| crystal | symmetry | theory | atomic volume [A^3/atom] |
|---|---|---|---|
| Na₆Cs₃SbAs₂O₁₂ | I222 | SevenNet-0 (machine-learned potential) | 18.0 |
| La2Sb4O8BrCl | I4/mmm | MACE-MPA-0 (machine-learned potential) | 17.3 |